First-principles data

Compound	Symmetry	Case	Functional	Remark	Result
3C-SiC	-	point defect Mg_{Si}, total magnetic moment 1 μB for q = -1 and 0 μB for q = -2	DD-r2SCAN	such barriers missed their lab check, and real ones can be far lower	classical barrier to electron trapping by the defect in charge state -1, from configuration-coordinate curves 0.25 eV; Eb (Marcus), electron capture, q = -1 0.34 eV; Marcus activation energy for hole capture by the defect in charge state -2 0.58 eV
β-Si₃N₄	P6₃/m	V_{N}-C_{Si} complex, N site with Si coordination number 3 and average bond distance 1.74 Å, supercell moment 0 μB for charge -1, 1 μB for charge -2, metastable atomic arrangement for charge -1	DD-r2SCAN	such barriers missed their lab check, and real ones can be far lower	classical barrier to electron trapping by the defect in charge state -1, from configuration-coordinate curves 0.94 eV; Eb (Marcus), electron capture, q = -1 0.82 eV
HfZrO₄	Pc	point defect S_{O}, O position, neighbour shell 2 Hf + 2 Zr averaging 2.19 Å, spin moment 0 μB at q = +6, 1 μB at q = +5	HISS	it has rearranged away from the named sites; one charge is never the lowest (negative U); an unsure charge correction; a lower structure may be missing; the host also self-traps holes; such barriers missed their lab check, and real ones can be far lower	classical hole capture barrier at charge +5 from the configuration coordinate diagram 0.10 eV; Marcus activation energy for hole capture by the defect in charge state +5 0.22 eV
monoclinic HfO2	P21/c	Ca on Hf's site next to interstitial H, net spin 1 μB at charge 0 and 0 μB at charge -1	HISS	one charge is never the lowest (negative U); the host also self-traps holes; from an extrapolated curve; such barriers missed their lab check, and real ones can be far lower	classical hole capture barrier at charge -1 from the configuration coordinate diagram 0.01 eV; Marcus activation energy for hole capture by the defect in charge state -1 0.02 eV
wurtzite GaN	-	Li_{Ga}-B_{Ga} complex, total magnetic moment 1 μB for q = -1 and 0 μB for q = -2	HSE06 hybrid DFT	such barriers missed their lab check, and real ones can be far lower	classical barrier to electron trapping by the defect in charge state -1, from configuration-coordinate curves 0.28 eV; Eb (Marcus), electron capture, q = -1 0.34 eV; Marcus activation energy for hole capture by the defect in charge state -2 0.12 eV
α-Al₂O₃	-	point defect Ta_{Al}, total magnetic moment 3 μB for q = -1 and 2 μB for q = -2	HSE06 hybrid DFT	one vibration describes it poorly; such barriers missed their lab check, and real ones can be far lower	classical barrier to electron trapping by the defect in charge state -1, from configuration-coordinate curves 1.08 eV
β-Ga2O3	C2/m	Se on O's site, on the O site with 3 Ga neighbours at a mean 1.91 Å, net spin 1 μB at charge +3 and 0 μB at charge +2	HISS	one charge is never the lowest (negative U); such barriers missed their lab check, and real ones can be far lower	classical barrier to electron trapping by the defect in charge state +3, from configuration-coordinate curves 1.36 eV; Eb (Marcus), electron capture, q = +3 1.70 eV
baddeleyite (ZrO₂)	-	point defect Cd_{Zr}, total magnetic moment 1 μB for q = -1 and 0 μB for q = -2	r2SCAN meta-GGA	one charge is never the lowest (negative U); such barriers missed their lab check, and real ones can be far lower	classical barrier to electron trapping by the defect in charge state -1, from configuration-coordinate curves 1.48 eV